Calculated properties

crystal & symmetry & system & measured & functional & remark & result \\
\hline
Rb$_{2}$Sn$_{2}$(NH$_{3}$) & P2$_{1}$/c & - & - & r²SCAN+rVV10 & - & density 3.66 g/cm³; energy above competing phases -11 meV/atom; cohesive energy 2.94 eV/atom \\
Ce$_{2}$Nd$_{2}$O$_{7}$ & Cmcm & - & - & DFT-r2SCAN & - & density 6.74 g/cm³; energy above competing phases 60 meV/atom \\
spinel magnesium gallium oxide & - & - & - & r²SCAN+rVV10 & - & formation energy -2.42 eV per atom \\
ilmenite magnesium metatitanate & - & - & - & r²SCAN, averaged at 300 K, over all directions & - & mean hole mass 4.16 mₑ \\
KGe3Te4 & Cmmm & (111) surface & - & r²SCAN+rVV10 & perhaps lowered by a distortion & surface energy 0.16 J/m² \\
Y$_{3}$Mg$_{2}$Cu$_{3}$ & P6$_{3}$/mcm & - & - & DFT-r2SCAN & - & magnetic moment 0.00 μB per atom \\
Y$_{2}$NiAlGe$_{5}$ & Amm2 & - & - & DFT-r2SCAN & - & bulk modulus 89 GPa \\
α-trimanganese tetroxide & - & double counting: following, kelvin: 600 & - & r²SCAN+DMFT at 600 K, paramagnetic & - & paramagnet's gap by DMFT 2.4 eV; paramagnet's largest lasting local moment along one axis by DMFT 4.80 μB; largest instantaneous local moment along one axis by DMFT 4.82 μB \\
rock-salt cadmium(II) sulfide & - & - & CdS (P63mc): band gap 2.4 eV (bulk) & DFT-HSE06 & - & calculated least direct gap 2.77 eV \\
Ho2InSe & P4/nmm & (110) surface & - & DFT-r2SCAN & - & work function 3.54 eV \\
Sr$_{2}$Ga$_{3}$ & Cmcm & - & - & DFT-r2SCAN & - & shear modulus 28 GPa; Young's modulus 67 GPa \\
BaPd$_{2}$GeAs & I4/mmm & - & - & DFT-r2SCAN & - & volume 21.1 Å³ per atom \\